DFT results

(11-20)-oriented AlBN2 surface (space group R3m), film thickness 8.5 Å; r²SCAN; surface energy per unit area 1.37 J/m^2